Computed values

Crystal & Symmetry & experimental value & Theory & Result \\
\hline
Pd$_2$Co & I4/mmm & - & PBEsol & spin-resolved e-ph coupling parameter λ (minority spin) 0.70; λ$_{tr}$ (minority spin) 0.70 \\
InHfCu$_2$ & Fm-3m & - & PBEsol + SOC & Eliashberg coupling constant λ 0.29; relative contribution of the three lowest phonon branches to λ 53 %; superconducting T$_c$ 0.00 K; superconducting critical temperature T$_c$ (anisotropic calculation) 0.00 K; electronic specific heat coefficient γ including electron-phonon enhancement 3.9 mJ/(K² mol of formula units); total DOS at the Fermi level (both spins) 0.32 per eV per atom \\
AuSn & Pnma & AuSn (B8_1, P63/mmc): superconducting temperature = 1.25 K & r²SCAN & Eliashberg coupling constant λ 0.77; relative contribution of the three lowest phonon branches to λ 27 %; superconducting T$_c$ 2.6 K; superconducting critical temperature T$_c$ (anisotropic calculation) 2.6 K; McMillan superconducting critical temperature 2.8 K; Allen–Dynes T$_c$ 2.9 K \\
Ga$_2$PdY & Cmcm & - & r²SCAN & Eliashberg coupling constant λ 0.37; relative contribution of the three lowest phonon branches to λ 26 %; superconducting T$_c$ 0.13 K; superconducting critical temperature T$_c$ (anisotropic calculation) 0.15 K; McMillan superconducting critical temperature 0.14 K; Allen–Dynes T$_c$ 0.15 K \\